Computed values

Calculations on orthorhombic Cu2ScYSi2 (space group Imm2, no. 44) with r2SCAN meta-GGA (remark: doubtful: the cell and its end members may not have kept one structure) yield an enthalpy of mixing ΔH_mix from the P63/mmc end members YCuSi and ScCuSi of 25.61 meV per atom.